Task: estimate the PBEsol result for Zn2PbO3 (space group Immm, orthorhombic).
Answer: isotropic shear modulus μ (Hill approximation) 47.38 GPa, Young's modulus E in the Hill approximation 127.4 GPa, Poisson's ratio (Voigt–Reuss–Hill average) 0.344, longitudinal wave speed cL in a polycrystal 4.827 km s⁻¹ and polycrystalline transverse sound velocity 2.351 km s⁻¹

Q: What does SCAN give for MoW5N6 (space group P3m1, trigonal)?
A: The D(E) averaged from about 0.4 eV below to about 0.4 eV above EF is 0.645 states/eV per atom.

Q: What does PET-OMat-S (machine-learned potential) give for Ti2HfLuN4 (space group P2/m, monoclinic)?
A: The isotropic shear modulus μ (Hill approximation) is 154.3 GPa, the Young's modulus E in the Hill approximation is 379.1 GPa, the Poisson's ratio (Voigt–Reuss–Hill average) is 0.228, the longitudinal wave speed cL in a polycrystal is 6.779 km s⁻¹, the polycrystalline transverse sound velocity is 4.022 km s⁻¹ and the θD from the mean sound velocity is 596.4 K.

Task: estimate the SevenNet-0 (machine-learned potential) result for MgPb2S3 (space group Amm2, orthorhombic).
Answer: formation energy -0.71 eV atom⁻¹

Q: What does SG4 give for VZr4C3N2 (space group R-3m, rhombohedral)?
A: The atomic volume is 11.5 Å³ per atom.

Task: estimate the r2SCAN result for CrSn2 (space group P6222) (-1.5% biaxial strain in the (0001) plane) (remark: doubtful).
Answer: strain energy Es 4.052 meV/atom and average in-plane stress (σxx + σyy)/2 (tensile > 0) -1.982 GPa

Q: What does HSE06 give for ZnHgMg2SeTe3 (space group Pm, monoclinic)?
A: The atomic volume is 31.1 Å³ per atom.

Q: What does AM05 give for Co3Pt4Cu5 (space group P3m1) (+1.5% uniaxial strain along [11-20])?
A: The D(E) averaged from about 0.4 eV below to about 0.4 eV above EF is 0.767 states/eV per atom, the spin polarisation near the Fermi level is -33.41 % and the maximum local spin moment is 1.754 μ_B.

Q: What does HISS give for AuNiBa6 (space group P-31c, trigonal) (sheared by +2.25% between the [1-100] and [0001] axes)?
A: The computed band-gap energy is 0.00 eV.

Task: estimate the SCAN result for GeHgS2 (space group P3m1, trigonal).
Answer: formation energy -0.18 eV atom⁻¹

Task: estimate the r2SCAN result for HfAu4Ag (space group C2/m) (remark: doubtful: it relaxed to a cell whose proportions differ from the given one's by over 8%).
Answer: atomic volume 18.2 Å³ per atom

Q: What does MS-PBEl give for AgNi2AlTe4 (space group I-42m)?
A: The D(E) averaged from about 0.2 eV below to about 0.2 eV above EF is 0.658 states/eV per atom.